1. gas-phase dissociation SiMeBr → SiBr + CH3: ωB97M-V//ωB97X-D3(BJ) (remark: not checked against measurements) bond dissociation energy at 0 K 3.17 eV
2. gas-phase dissociation PdCl2(PMe3) → PdCl(PMe3) + Cl: ωB97M-V//ωB97X-D3(BJ) (remark: not checked against measurements) bond dissociation energy at 0 K 3.19 eV
3. the gas-phase dissociation Ir(SiH3)(CO)3 → Ir(CO)3 + SiH3: ωB97M-V//ωB97X-D3(BJ) (remark: not checked against measurements) bond dissociation energy at 0 K 3.24 eV
4. the gas-phase dissociation ZnH(NiPr2) → Zn(NiPr2) + H: ωB97M-V//ωB97X-D3(BJ) (remark: not checked against measurements) bond dissociation energy at 0 K 3.55 eV
5. the gas-phase dissociation SnCl4(OH2) → SnCl3(OH2) + Cl: r2SCAN-D4//ωB97X-D3(BJ) (remark: not checked against measurements) bond dissociation energy at 0 K 3.38 eV
6. gas-phase dissociation SeH(NHMe) → Se(NHMe) + H: B2GP-PLYP-D3(BJ)//ωB97X-D3(BJ) (remark: not checked against measurements) bond dissociation energy at 0 K 2.65 eV
7. gas-phase dissociation SnH2Me → SnH2 + CH3: r2SCAN-D4//ωB97X-D3(BJ) (remark: not checked against measurements) bond dissociation energy at 0 K 1.70 eV
8. removal of one chlorine atom from an isolated CoCl2(OH) molecule to leave CoCl(OH): B2GP-PLYP-D3(BJ)//ωB97X-D3(BJ) (remark: not checked against measurements) bond dissociation energy at 0 K 1.82 eV
9. removal of one chlorine atom from an isolated HfCl2(OH)2 molecule to leave HfCl(OH)2: r2SCAN-D4//ωB97X-D3(BJ) (remark: not checked against measurements) bond dissociation energy at 0 K 5.32 eV
10. gas-phase dissociation MeSO3H → SO2(OH) + CH3, parent molecule: methanesulfonic acid: CCSD(T)//ωB97X-D3(BJ) (remark: not checked against measurements) bond dissociation energy at 0 K 3.32 eV
11. Mo(O2CH)2(g) dissociating to Mo(O2CH)(g) and O2CH(g): PBE0-D3(BJ)//ωB97X-D3(BJ) (remark: not checked against measurements) bond dissociation energy at 0 K 5.26 eV
12. gas-phase atomization of HI to I + H: r2SCAN-D4//ωB97X-D3(BJ) (remark: not checked against measurements) bond dissociation energy at 0 K 2.98 eV
13. gas-phase dissociation SeMe2 → SeMe + CH3: ωB97M-V//ωB97X-D3(BJ) (remark: not checked against measurements) bond dissociation energy at 0 K 2.60 eV
14. the gas-phase dissociation IrS → Ir + S: r2SCAN-D4//ωB97X-D3(BJ) (remark: not checked against measurements; includes a large, rough spin-orbit shift) bond dissociation energy at 0 K 4.62 eV
15. the gas-phase dissociation MoCl2(NMe2) → MoCl(NMe2) + Cl: B2GP-PLYP-D3(BJ)//ωB97X-D3(BJ) (remark: not checked against measurements) bond dissociation energy at 0 K 4.36 eV
16. the gas-phase dissociation WO(OH) → W(OH) + O: B2GP-PLYP-D3(BJ)//ωB97X-D3(BJ) (remark: not checked against measurements; a ground state's spin is unsure) bond dissociation energy at 0 K 7.82 eV
17. removal of one chlorine atom from an isolated HfClBr molecule to leave HfBr: PBE0-D3(BJ)//ωB97X-D3(BJ) (remark: not checked against measurements) bond dissociation energy at 0 K 5.29 eV
18. gas-phase dissociation Ni(dmap)2 → Ni(dmap) + dmap, dmap: 1-dimethylamino-2-propoxo: r2SCAN-D4//ωB97X-D3(BJ) (remark: not checked against measurements; the double hybrid and the other functionals disagree) bond dissociation energy at 0 K 4.50 eV
19. gas-phase dissociation MgCl(NEt2) → MgCl + NEt2: B2GP-PLYP-D3(BJ)//ωB97X-D3(BJ) (remark: not checked against measurements) bond dissociation energy at 0 K 3.01 eV
20. removal of one chlorine atom from an isolated AsCl3 molecule to leave AsCl2: ωB97M-V//ωB97X-D3(BJ) (remark: not checked against measurements) bond dissociation energy at 0 K 3.15 eV
21. gas-phase dissociation Ir(hfac)(CO)2 → Ir(hfac)(CO) + CO, hfac: hexafluoroacetylacetonato: PBE0-D3(BJ)//ωB97X-D3(BJ) (remark: not checked against measurements) bond dissociation energy at 0 K 3.13 eV
22. gas-phase dissociation nBuSH → CH3CH2CH2CH2S + H, parent molecule: 1-butanethiol: PBE0-D3(BJ)//ωB97X-D3(BJ) (remark: not checked against measurements) bond dissociation energy at 0 K 3.54 eV
23. removal of one chlorine atom from an isolated GeClBr3 molecule to leave GeBr3: CCSD(T)//ωB97X-D3(BJ) (remark: not checked against measurements) bond dissociation energy at 0 K 3.69 eV
24. MoBr(CO)(g) dissociating to MoBr(g) and CO(g): ωB97M-V//ωB97X-D3(BJ) (remark: not checked against measurements) bond dissociation energy at 0 K 1.30 eV
25. gas-phase dissociation InMe(acac) → InMe + acac, acac: acetylacetonato: PBE0-D3(BJ)//ωB97X-D3(BJ) (remark: not checked against measurements) bond dissociation energy at 0 K 2.38 eV
26. gas-phase dissociation Mo(PMe3)2 → Mo(PMe3) + PMe3: B2GP-PLYP-D3(BJ)//ωB97X-D3(BJ) (remark: not checked against measurements; a ground state's spin is unsure) bond dissociation energy at 0 K 1.23 eV
27. the gas-phase dissociation ZrOI2 → ZrOI + I: r2SCAN-D4//ωB97X-D3(BJ) (remark: not checked against measurements) bond dissociation energy at 0 K 3.59 eV
28. the gas-phase dissociation CFCl2 → CCl2 + F: PBE0-D3(BJ)//ωB97X-D3(BJ) (remark: not checked against measurements) bond dissociation energy at 0 K 4.34 eV
29. removal of one fluorine atom from an isolated SiF2BrI molecule to leave SiFBrI: ωB97M-V//ωB97X-D3(BJ) (remark: not checked against measurements) bond dissociation energy at 0 K 6.55 eV
30. gas-phase dissociation P(NMe2) → P + NMe2: PBE0-D3(BJ)//ωB97X-D3(BJ) (remark: not checked against measurements) bond dissociation energy at 0 K 2.81 eV
31. the gas-phase dissociation GeMe2(iPr) → GeMe(iPr) + CH3: PBE0-D3(BJ)//ωB97X-D3(BJ) (remark: not checked against measurements) bond dissociation energy at 0 K 2.16 eV
32. removal of one chlorine atom from an isolated SnClI3 molecule to leave SnI3: PBE0-D3(BJ)//ωB97X-D3(BJ) (remark: not checked against measurements) bond dissociation energy at 0 K 3.32 eV